Computed values

At the transition-state theory on rev-vdW-DF2//r2SCAN+rVV10 level, the etch step (*N)2(*NH)Si(SH) + HF(g) + H2O(g) → (*N)2SiF(SH) + *NH2 + H2O(g) (HF breaking the Si-N back bond (to *NH), with H2O as the proton's relay) on (0001) face of beta-Si3N4 carrying 6.0 NH2 and 6.0 NH groups per square nanometer (1.50 nm² supercell) (remark: r2SCAN+rVV10 missed its lab check on barriers; a higher saddle may lie on the way; a proton is already shared or passed in the adsorbed state; the path runs on past a lower adduct; the products lie above the transition state) shows a log10 of the rate constant in s⁻¹ for passage from the adsorbed state through the TS at 25 °C of -25.8, a log10 of the rate constant in s⁻¹ for passage from the adsorbed state through the TS at 250 °C of -9.3 and a log10 of the rate constant in s⁻¹ for passage from the adsorbed state through the TS at 600 °C of -0.6.

At the r²SCAN level, an O atom (bonded to 2 In and 1 Zn; 1.80 Å from the defect) at an O vacancy with one H 4.2 Å away (charge +1; as H on metal; the missing O was bonded to 3 In and 1 Zn; the metals nearest to the vacant site are In at 2.0 Å, In at 2.3 Å, In at 2.5 Å, Zn at 2.6 Å and Zn at 2.6 Å) in amorphous indium zinc oxide with an atomic In:Zn ratio of 1:1 (remark: not checked against measurements; a learned potential made the glass; without the cell's charged background, about 0.2 eV higher per unit of positive charge; with the core hole its sign may differ) shows an initial-state oxygen 1s core-electron binding energy minus its mean value in the film without defects of -0.39 eV and an initial-state contribution to the O 1s binding energy shift, referenced to the same atom with no defect present of -0.35 eV.

According to r2SCAN on HSE06 geometries, Ga-site Mn paired with a missing Ga atom in wurtzite GaN (charge +2, spin 5/2, about Cs symmetry, nucleus: N with 3 Ga at 1.93 Å, 3.89 Å from the atom with the most spin, mean of 2 alike) (remark: a state with opposed spins is lower; the ground state is unsure) has a ¹⁴N nuclear quadrupole coupling constant of 4.28 MHz and a Voronoi spin population of the atom of 0.857 electrons.

According to r2SCAN+rVV10//rev-vdW-DF2, solid Cr(C15H22)(CO)3 (C15H22 has SMILES Cc1ccc2c(c1)C(C)(C)CCCC2C) (molecular crystal, space group P212121, 4 formula units per primitive cell) (remark: the same calculation in rev-vdW-DF2 missed its lab check on differences between like compounds) has an E_sub (no ZPE or thermal corrections) of 132.1 kJ/mol and a sublimation enthalpy at 298 K, estimated as the static lattice energy magnitude minus 2RT of 127.2 kJ/mol.

According to r²SCAN, an O vacancy with added 2 H near the interface of SiO2 on the polar faces of 4H-SiC (0.7 Å into the amorphous SiO2 from interface 2, the C face, (000-1), of 4H-SiC against SiO2) (remark: one site in one model; one charge is only metastable; the passivant doesn't stay bonded at the defect; its depth differs with its charge; the same calculation in HSE06 missed its lab check) has a position of the +2/0 charge transition level relative to the valence-band maximum of 4H-SiC of -1.12 eV and a position of the +1/0 charge transition level relative to the valence-band maximum of 4H-SiC of -3.43 eV.

According to PBEsol on rescaled r2SCAN geometries, P in an interstitial position in AlOs [Pm-3m] (P absorbed from P2 gas into its preferred site, coordinated to 2 Al and 4 Os) (remark: not checked against measurements) has an E_sol (no ZPE) of 2.44 eV and a solution energy with zero-point vibrational energy (ZPVE) evaluated at the r2SCAN level of 2.51 eV.

According to rev-vdW-DF2, monolayer ZrS2 on a polar monolayer of α-In2Se3-type In2Te3 (2×2 on √3×√3 cells, rotated by 30°, the polar layer strained to fit, the polar layer's dipole towards ZrS2, which lies on its fourfold side) (remark: not checked against measurements; rough, as the gap is nearly or fully closed; sensitive to the choice of valence shells) has an interlayer binding energy of 16.29 meV Å⁻² and a vertical distance between the nearest atomic planes of adjacent layers of 3.290 Å.

At the GGA-PBEsol level, Cu diffusion along the Σ9 (221)[1-10] STGB in fcc Rh (remark: the same calculation in r2SCAN missed its lab check) shows a migration energy of the Cu–vacancy pair on Rh sites along [1-10] of 0.90 eV, a migration energy of the Cu–vacancy pair on Rh sites along [11-4] of 0.90 eV, a copper interstitial or interstitialcy migration barrier in the [1-10] direction of 0.95 eV and a copper interstitial or interstitialcy migration barrier in the [11-4] direction of 2.10 eV.

At the PBEsol on r2SCAN+rVV10 geometries level, a short-circuited Ru(0001)/HfO2(001)/Ru(0001) capacitor with a polar Pca2_1 film (8 cation planes thick, hcp Ru strained to fit the film, abrupt single-domain model, polarization counted from cubic fluorite, polarized from bottom to top, with one O moved from the film's outermost layer into the electrode at the top interface, one per 79 Å², neutral cell) (remark: the same calculation in r2SCAN+rVV10 missed its lab check; the electrode is strained by up to 6.4%) shows an energy to remove that O from the film and insert it into the electrode of 4.17 eV.

At the ωB97M-V/C-PCM//B3LYP-D4 level, acid hydrolysis of the Si–O bond in the SiO2 cluster model Si(OSiH3)(OH)2-OSiH3 by aqueous H3O⁺ (etchant 1 mol dm⁻³, 1 additional explicit solvent water, associative mechanism) (remark: this method missed its lab check; the change with temperature is unreliable; with so few waters the barrier may be far off) shows a common logarithm of the transition-state theory (TST) rate per bond per second in 1 molar etchant at 80 °C of 0.7 and a common logarithm of the transition-state theory (TST) rate per bond per second in 1 molar etchant at 160 °C of 1.4.

According to RPBE//rev-vdW-DF2, SiH2I2* dissociation to SiHI2* + H* on the Ru/Si termination of CsCl-type RuSi(110), I-precovered at 5.1 nm⁻² (0.97 nm² surface supercell) (remark: it binds differently on the clean surface; the clean surface's value is doubtful) has a transition-state destabilization relative to the clean surface, both energies referenced to the gas (positive = less stable) of 2.35 eV.

According to HSE06, Mg-site Ta in Al2MgO4 spinel [Fd-3m] (chemical potentials referenced to the elemental phases) (remark: a hybrid suits this metal reservoir poorly; not checked against measurements) has a formation energy at the VBM for charge state -1 of 13.80 eV and a formation energy at the VBM for charge state -2 of 20.93 eV.

According to HSE06, Zr-site Hf paired with O-site N in m-ZrO2 (charge 0, spin 1/2, on the O site with 3 Zr at a mean 2.09 Å, about C1 symmetry, nucleus: Hf with 6 O at 2.04 to 2.24 Å and 1 N at 2.11 Å, part of the defect, 2.11 Å from the atom with the most spin) (remark: this charge is never the stable one; the isotropic part lacks core polarization) has a principal component of A(¹⁷⁷Hf) with the smallest absolute value of -22.2 MHz, a ¹⁷⁷Hf A-tensor eigenvalue of intermediate magnitude of -23.7 MHz and a ¹⁷⁷Hf A-tensor eigenvalue of largest magnitude of -25.5 MHz.

According to PBE0-D3(BJ)/SMD//B3LYP-D4, the rupture of the Si–N linkage upon H2PO4⁻ attack on Si(NH2)F2–N(SiH3)2 (a molecular model of silicon nitride) in aqueous media (3 additional explicit H₂O, etchant at 1 mol L⁻¹, associative reaction path) (remark: this method missed its lab check; the change with temperature is unreliable; rough, as its top isn't a saddle; ωB97M-V's Si-N barriers are far below those from measured etch rates) has a common logarithm of the transition-state theory (TST) rate per bond per second in 1 molar etchant at 80 °C of 6.9 and a common logarithm of the transition-state theory (TST) rate per bond per second in 1 molar etchant at 160 °C of 6.2.

At the LAK on r2SCAN geometries level, a Ga atom (bonded to 6 O; to 5 O without the defect; 2.52 Å from the defect) at an O vacancy holding two H (charge +2; as one H on metal and a hydroxyl; the missing O was bonded to 1 In and 2 Ga; nearest metals Ga at 1.8 Å, Ga at 2.0 Å, In at 2.6 Å, In at 3.3 Å and In at 3.3 Å) in amorphous indium gallium oxide with an atomic In:Ga ratio of 2:1 (remark: such values missed their lab check; a learned potential made the glass; includes a lasting rearrangement of the glass) shows a quadrupole interaction constant C_Q of the ⁷¹Ga nucleus of 24.2 MHz.

At the DD-PBE0 on HSE06 geometries level, Al-site Y paired with Al-site Zr in alpha-Al2O3 (charge -1, spin 1, about C1 symmetry, nucleus: Al with 6 O at 1.84 to 2.02 Å, 3.55 Å from the atom with the most spin) (remark: the isotropic part lacks core polarization) shows a ²⁷Al Fermi contact coupling A_iso of 9.69 MHz and a b(²⁷Al) = (A_∥ − A_iso)/2 of 0.63 MHz.

According to r2SCAN+rVV10//rev-vdW-DF2, Si2H6* → 2 SiH3* on Si-terminated tetragonal MoSi2(112) with 16.9 F/nm² preadsorbed (1.24 nm² surface supercell) (remark: the same calculation in rev-vdW-DF2 missed its lab check on clean surfaces' barriers; the surface itself rearranges; the layer rearranges into a higher form than its reference, and a lower one may exist; the layer has a lower arrangement that the search missed; may include a further rebuilding of the surface; only an estimate, as no saddle converged) has a reverse barrier referenced to the products adsorbed separately of 3.54 eV.

At the rev-vdW-DF2 level, the dissociation of SiHCl3* into SiCl3* and H* on the Si-terminated C54 TiSi2(111) surface precovered with 8.8 Br atoms/nm² (1.36 nm² surface supercell) (remark: this method missed its lab check on clean surfaces' barriers; the surface itself rearranges; the layer has a lower arrangement that the search missed; the search may have missed a lower arrangement of the layer; may include a further rebuilding of the surface; the layer is metastable) shows an E_a from the adsorbed reactant of 1.59 eV.

At the PBEsol ΔSCF on r2SCAN+rVV10 geometries level, a C atom (bonded to 3 H and C; one of 2 alike) of intact adsorbed acetylacetone (enol) on bare zinc-blende ZnS(110) (at a coverage of 0.82/nm²) (remark: not checked against measurements) shows a core-level C 1s binding-energy shift relative to C bonded to 3 H and C in gaseous Hacac, a mean over 2 such atoms of 0.01 eV.

According to LAK on r2SCAN geometries, an In atom (bonded to 5 O and 1 H; to 6 O without the defect; 2.44 Å from the defect) at interstitial H (charge -1; as H on metal; nearest metals Zn at 1.7 Å, Zn at 2.0 Å, In at 2.4 Å, In at 2.8 Å and Ga at 3.6 Å) in In-Ga-Zn oxide (amorphous, 2:3:1 metal atomic ratio) (remark: such values missed their lab check, which had only other elements; a learned potential made the glass; usually not the lowest form at this charge; includes a lasting rearrangement of the glass) has a C_Q(¹¹⁵In) of 191 MHz.

According to HSE06+D3(BJ), an O vacancy near the interface of amorphous Al2O3 on monolayer MoS2 (3.7 Å into the amorphous Al2O3 from interface 1, at a site bonded to 3 Al) (remark: one site in one model; shallow levels aren't counted; includes a wider rearrangement of the stack; the defect moves or rebonds away from this site; a lower structure may be missing) has an energetically favored charge state across the whole bandgap of monolayer (ML) MoS2 of 2 e.

At the harmonic transition-state theory on rev-vdW-DF2 level, the reaction HCOOH* → CHOH* + O* on Mo(110) precovered with 5.3 I per nm² (1.12 nm² cell) (remark: this method missed its lab check on clean surfaces' barriers) shows a log10 of the forward rate constant in s⁻¹ at 200 °C of 11.8, a log10 of the forward rate constant in s⁻¹ at 300 °C of 12.1, a log10 of the forward rate constant in s⁻¹ at 400 °C of 12.3 and a lg(k_rev/s⁻¹) at 300 °C, site-normalised, unit coverages of 2.2.

At the ωB97M-V//ωB97X-D3(BJ) level, the gas-phase ion-pair formation e⁻ + SeMe(OtBu) → SeMe⁻ + OtBu⁺ (rearranged) + e⁻ (remark: not checked against measurements) shows an E_th (thermochemical, 0 K) of 6.43 eV.

At the r2SCAN+rVV10 on rev-vdW-DF2 geometries level, an ordered monolayer of the phosphonic acid C12H27O3P (R-PO(OH)2 → RPO3H* + ½ H2, R = dodecyl) on clean Ni(111) (coverage 3.85 molecules nm⁻², 1 per surface cell) (remark: this kind of calculation missed its lab check; such changes were mostly too negative) shows a change in work function after coating (Δφ) of -1.07 eV.